Simulation summary

formula	symmetry	system	functional	remark	DOS near E<sub>F</sub> (about ±0.2 eV) [states/eV per atom]
HfMoSi<sub>2</sub>C<sub>4</sub>	P3m1	-1% equibiaxial strain in (0001)	DFT-PBEsol	doubtful: the average over energy may be far from the value at the Fermi level itself, and can even change the other way	0.419